According to r²SCAN, a nearest-neighbor C_{O}–C_{O} pair in monoclinic hafnium oxide (charge +2, at a 3-fold site of O, C1 symmetry, atom: one of the defect's two C, with 1 C and 3 Hf as neighbours) has an ω_E (stiffest axis, all other atoms clamped) of 1368 cm^-1, an Einstein-oscillator wavenumber ν̃_E for one atom vibrating along its second-stiffest axis in an otherwise rigid lattice of 487 cm^-1 and an Einstein wavenumber along the softest principal axis (all other atoms fixed) of 350 cm^-1.

At the r²SCAN level, a nearest-neighbor B_{Si}–Au_{Si} pair in diamond cubic silicon (charge +1, C3v symmetry, atom: the defect's B, with 3 Si and 1 Au as neighbours) shows an ω_E (stiffest axis, all other atoms clamped) of 535 cm^-1, an Einstein-oscillator wavenumber ν̃_E for one atom vibrating along its second-stiffest axis in an otherwise rigid lattice of 534 cm^-1 and an Einstein wavenumber along the softest principal axis (all other atoms fixed) of 435 cm^-1.

According to PBEsol at r²SCAN's lattice, P on N's site in β-Si3N4 (P63/m) (charge +2, C3 symmetry, atom: the defect's P, with 1 N and 3 Si as neighbours) has an ω_E (stiffest axis, all other atoms clamped) of 495 cm^-1.

At the r²SCAN level, a nearest-neighbor C_{Si}–C_{Si} pair in quartz (silica) (P3₂21) (charge +1, C1 symmetry, atom: the defect's C with the longer distance to its nearest O, with 3 O as neighbours) shows an ω_E (stiffest axis, all other atoms clamped) of 1333 cm^-1, an Einstein-oscillator wavenumber ν̃_E for one atom vibrating along its second-stiffest axis in an otherwise rigid lattice of 1276 cm^-1 and an Einstein wavenumber along the softest principal axis (all other atoms fixed) of 677 cm^-1.

At the PBEsol at r²SCAN's lattice level, a nearest-neighbor P_{C}–F_{C} pair in 4H-silicon carbide (P6₃mc) (4H polytype, charge 0, C1 symmetry, atom: the defect's F, with 1 Si as neighbours) (remark: the structure may be metastable in r2SCAN) shows an ω_E (stiffest axis, all other atoms clamped) of 643 cm^-1.

According to r²SCAN, a nearest-neighbor Cuᵢ–C_{O} pair in corundum (alumina) (charge -1, C1 symmetry, atom: the defect's C, with 4 Al and 1 Cu as neighbours) has an ω_E (stiffest axis, all other atoms clamped) of 960 cm^-1, an Einstein-oscillator wavenumber ν̃_E for one atom vibrating along its second-stiffest axis in an otherwise rigid lattice of 864 cm^-1 and an Einstein wavenumber along the softest principal axis (all other atoms fixed) of 686 cm^-1.

At the r²SCAN level, N_{Ge} in germanium-I (at the measured lattice, charge 0, Td symmetry, atom: the defect's N, with 4 Ge as neighbours) (remark: the cell may be too small; may depend on the cell's size and k-points) shows an ω_E (stiffest axis, all other atoms clamped) of 342 cm^-1, an Einstein-oscillator wavenumber ν̃_E for one atom vibrating along its second-stiffest axis in an otherwise rigid lattice of 341 cm^-1 and an Einstein wavenumber along the softest principal axis (all other atoms fixed) of 340 cm^-1.

At the r²SCAN level, a nearest-neighbor Nᵢ–S_{N} pair in wurtzite gallium nitride (P6₃mc) (charge 0, Cs symmetry, atom: the defect's S, with 1 N and 3 Ga as neighbours) shows an ω_E (stiffest axis, all other atoms clamped) of 571 cm^-1, an Einstein-oscillator wavenumber ν̃_E for one atom vibrating along its second-stiffest axis in an otherwise rigid lattice of 498 cm^-1 and an Einstein wavenumber along the softest principal axis (all other atoms fixed) of 146 cm^-1.

At the r²SCAN level, a nearest-neighbor Hᵢ–Be_{Ga} pair in monoclinic gallium oxide (charge +1, at a 4-fold site of Ga, C1 symmetry, atom: the defect's Be, with 4 O as neighbours) (remark: a nearby empty level may soften the modes too much) shows an ω_E (stiffest axis, all other atoms clamped) of 728 cm^-1, an Einstein-oscillator wavenumber ν̃_E for one atom vibrating along its second-stiffest axis in an otherwise rigid lattice of 564 cm^-1 and an Einstein wavenumber along the softest principal axis (all other atoms fixed) of 470 cm^-1.